First-principles data

compound; functional; remark; molar reaction enthalpy at 298 K [kJ mol⁻¹]
the gas-phase reaction Mo(C6H6)2 → Mo(C6H6) + C6H6; optB88-vdW//PBE0-D3(BJ); not checked against measurements; 336.2